DFT results

When IrSn2 in Fm-3m is calculated with BEEF-vdW, with its ensemble's spread, the formation energy is -0.23 eV/atom.